First-principles data

Within r2SCAN+D3(BJ), ordered Hf₃Te₀.₅Se₁.₅ (Amm2, #38) (under biaxial strain of +0.5% in the (001) plane) is found to have a unit-cell edge length a of 5.071 Å, a unit cell dimension b of 5.070 Å, a lattice parameter c of 17.29 Å, a ρ_calc of 10.72 g/cm^3, an average nearest-neighbour interatomic distance of 2.765 Å and a minimum first-shell distance around Te of 2.885 Å.
Al₃ZrHf₂ (Cmmm, #65) was studied in r2SCAN+rVV10, where its mean density of states in a window of roughly ±0.2 eV centred on EF equals 0.672 states/eV per atom.
PbMg₂GeP₂As₂ (C2, #5) was studied in MS2, where its electron effective mass equals 0.12 m₀.
In the lab, unstrained In2O3 (cubic, Ia-3) shows a band gap of 2.8 eV. Within DFT-PBEsol, corundum-type In2O3 (R-3c) (+0.75% biaxial strain in the (11-20) plane) is found to have a computed direct band gap of 1.099 eV.
Experimentally, MgSe (zincblende, F-43m) has a band gap of 4.0 eV. Within HSE06+D3, magnesium selenide (P4/nmm, #129) is found to have a computed band gap of 3.04 eV.
Within DFT-PBEsol, Cd4S2SeTe (I-4) is found to have an electron effective mass of 0.07 m₀.
Ti₂PbSnO₆ (I4mm, #107) was studied in LDA+U, where its directionally averaged hole effective mass (harmonic mean) equals 0.616 m₀.
Within DFT-PBEsol, HfZnN₂ (I-42d, #122) ((001) biaxial strain, ε∥ = +2.4%, ε⊥ = 0) is found to have an E_strain of 14.18 meV atom⁻¹ and an average in-plane normal stress (+ tensile, − compressive) of 6.790 GPa.
Within DFT-PBEsol, Al₃BP₃As (Pmm2, #25) is found to have an incompressibility of 93 GPa.
Within SevenNet-0 (machine-learned potential), ZnHOF (R3m) (started as Cm) is found to have a ΔEf of -1.65 eV per atom.
Ta2Pd (P4/nmm) (+1.5% shear strain between [001] and [100]) was studied in DFT-PBEsol (remark: without LO-TO splitting), where its highest-frequency Γ mode without LO–TO splitting equals 191 1/cm.
ordered Ga₀.₅Al₀.₅Sb (P3m1, #156) (ε_[0001] = -1%, uniaxial) was studied in DFT-HSE06, where its computed direct band gap equals 0.758 eV, its E_strain equals 1.017 meV atom⁻¹ and its axial stress under uniaxial loading (tensile positive) equals -1.129 GPa.